GAM run on HfSn2TiZr4 (C2/m) finished: V/N = 22 A^3/atom